Q: What does r²SCAN give for TiZnAl₂ (space group P4/mmm, tetragonal)?
A: The shear modulus is 90 GPa and the Young's modulus is 214 GPa.

Task: estimate the r²SCAN result for Co₇Ir (space group Fm-3m, cubic).
Answer: shear modulus 106 GPa and Young's modulus 273 GPa